{"formula": "Si₂Se", "case": "atomically thin sheet", "xc": "HSE06", "ionization potential (IP) [eV]": 5.21}
{"formula": "CaMgGe", "sg": "Pnma", "case": "(100) surface, 14.8 Å film", "xc": "r2SCAN", "ionization potential (IP) [eV]": 2.09}
{"formula": "BiAsSe₃", "sg": "R3m, #160", "case": "atomically thin sheet, 1-layer-thick film", "xc": "HISS", "ionization potential (IP) [eV]": 6.35}
{"formula": "Sn₃Pt₂S₁₀ (tin platinum sulfide)", "sg": "C2/m, #12", "case": "atomically thin sheet, 2L", "xc": "mBEEF", "ionization potential (IP) [eV]": 6.81}
{"formula": "MgSeO3", "sg": "Pnma", "case": "(100) surface, 8.8 Å film", "xc": "HSE06", "ionization potential (IP) [eV]": 7.50}
{"formula": "Pt₄S₃Se₅", "sg": "Pm, #6", "case": "atomically thin sheet, 2L", "xc": "HSE06+D3", "remark": "doubtful", "ionization potential (IP) [eV]": 5.57}
{"formula": "In₄AlAsSb₄(100) surface", "sg": "Imm2, #44", "case": "t_film = 9.0 Å", "xc": "vdW-DF2", "ionization potential (IP) [eV]": 4.88}
{"formula": "Sr-Hg-Pb compound Sr₄HgPb₂", "sg": "R-3m, #166", "case": "(11-20) slab, t_film = 8.5 Å", "xc": "HSE12", "ionization potential (IP) [eV]": 3.13}
{"formula": "In2PbF4", "sg": "I4/mmm", "case": "sheet, 3 layers", "xc": "rVV10", "ionization potential (IP) [eV]": 5.00}
{"formula": "CuB₂C₈N₈", "case": "atomically thin sheet", "xc": "r2SCAN", "ionization potential (IP) [eV]": 9.04}
{"formula": "CaS₂O₆", "case": "scandium-on-calcium substitution in a sheet, substitution level 1/4", "xc": "r2SCAN+D3(BJ)", "ionization potential (IP) [eV]": 2.94}
{"formula": "Sn₅GeSe₆(010) surface", "sg": "C2/m, #12", "case": "t_film = 12.5 Å", "xc": "PBEsol", "ionization potential (IP) [eV]": 4.53}
{"formula": "MgHg₂Se₃ (magnesium mercury selenide)", "sg": "Imm2, #44", "case": "(100) slab, t_film = 10.8 Å", "xc": "EV93", "ionization potential (IP) [eV]": 5.29}
{"formula": "Sr2SeBr2", "sg": "R-3m", "case": "sheet, 1 layer", "xc": "r2SCAN+D3(BJ)", "ionization potential (IP) [eV]": 7.02}
{"formula": "In₄GaAs₅ (indium gallium arsenide)", "sg": "R3m, #160", "case": "(11-20) slab, t_film = 6.4 Å", "xc": "HSE06", "ionization potential (IP) [eV]": 5.32}
{"formula": "SrIn2P2", "sg": "R-3m", "case": "(11-20) surface, 8.2 Å film", "xc": "HSE06", "ionization potential (IP) [eV]": 3.79}
{"formula": "Sn₂BiSbTe₅(010) surface", "sg": "Cm, #8", "case": "t_film = 12.4 Å", "xc": "r2SCAN", "ionization potential (IP) [eV]": 4.58}
{"formula": "CdHgS2", "sg": "P-4m2", "case": "(100) surface, 14.5 Å film", "xc": "HSE06", "ionization potential (IP) [eV]": 6.27}
{"formula": "Rb₂MgHF₃", "case": "thin (100)-oriented layer, approximately 10 Å in thickness, {100}-oriented in the parent tetragonal frame, potassium in place of the outermost rubidium", "xc": "HSE06", "ionization potential (IP) [eV]": 5.61}
{"formula": "CdPSe₂S", "sg": "C2/m, #12", "case": "atomically thin sheet, 1-layer-thick film", "xc": "r2SCAN+D3(BJ)-ATM", "ionization potential (IP) [eV]": 6.03}
{"formula": "Ba₂AuO₂I(11-20) surface", "sg": "R-3m, #166", "case": "t_film = 10.8 Å", "xc": "r2SCAN", "ionization potential (IP) [eV]": 3.90}
{"formula": "Al₂GeSe(110) surface", "sg": "I-42d, #122", "case": "t_film = 4.1 Å", "xc": "LDA", "ionization potential (IP) [eV]": 5.38}
{"formula": "K₄OBr₂(100) surface", "sg": "I4/mmm, #139", "case": "t_film = 5.1 Å", "xc": "vdW-DF2", "ionization potential (IP) [eV]": 3.16}
{"formula": "In₃Se₂S₂(110) surface", "sg": "C2/m, #12", "case": "t_film = 14.8 Å", "xc": "LDA", "ionization potential (IP) [eV]": 5.52}
{"formula": "CuIrS₂ (copper iridium sulfide)", "sg": "R-3m, #166", "case": "(11-20) slab, t_film = 10.7 Å", "xc": "OFR2", "ionization potential (IP) [eV]": 5.12}
{"formula": "AgInSe₂ (silver indium selenide)", "sg": "Pna2₁, #33", "case": "(010) slab, t_film = 12.8 Å", "xc": "PBEsol+D3", "ionization potential (IP) [eV]": 5.50}
{"formula": "Ga₂Al₃As₅ (gallium aluminum arsenide)", "sg": "Cm, #8", "case": "(010) slab, t_film = 6.0 Å", "xc": "HSE03", "ionization potential (IP) [eV]": 5.59}
{"formula": "ScAlN₂ (scandium aluminum nitride)", "sg": "P3m1, #156", "case": "(11-20) slab, t_film = 6.6 Å", "xc": "PBEsol", "ionization potential (IP) [eV]": 4.67}
{"formula": "BaAl2S4", "sg": "I422", "case": "(100) surface, 15.3 Å film", "xc": "r2SCAN+D4", "ionization potential (IP) [eV]": 6.43}
{"formula": "FeSO4", "sg": "Pmn21", "case": "(100) surface, 11.9 Å film", "xc": "HISS", "remark": "not the ground state", "ionization potential (IP) [eV]": 8.21}
{"formula": "Li3Ba2NbN4", "sg": "C2/c", "case": "(001) surface, 4.8 Å film", "xc": "r2SCAN+SOC", "ionization potential (IP) [eV]": 2.47}
{"formula": "BaScCuSe3", "sg": "P21/m", "case": "(010) surface, 6.0 Å film", "xc": "r2SCAN", "ionization potential (IP) [eV]": 4.45}